Calculated properties

Q: What does r²SCAN give for an O atom (bonded to 2 In and 2 Zn; 3.30 Å from the defect) at an O vacancy (charge 0; the missing O was bonded to 1 In, 1 Ga and 2 Zn; nearest metals In at 1.4 Å, Zn at 1.8 Å, Zn at 2.6 Å, Ga at 3.0 Å and Ga at 3.6 Å) in a-In–Ga–Zn–O with cation ratio In:Ga:Zn = 3:1:2 (remark: such values missed their lab check; a learned potential made the glass)?
A: The C_Q(¹⁷O) is -1.96 MHz and the η (EFG) is 0.51.

Q: What does HSE06 on r2SCAN geometries give for an O atom (bonded to 2 In and 2 Zn; 2.79 Å from the defect) at an O vacancy holding two H (charge +2; as one H on metal and a hydroxyl; the missing O was bonded to 2 In and 2 Zn; nearest metals Zn at 1.8 Å, Zn at 2.3 Å, In at 2.5 Å, In at 2.6 Å and Zn at 2.8 Å) in In-Zn-O in the amorphous phase (In:Zn at. ratio 1:3) (remark: such values missed their lab check; a learned potential made the glass)?
A: The C_Q(¹⁷O) is -1.64 MHz.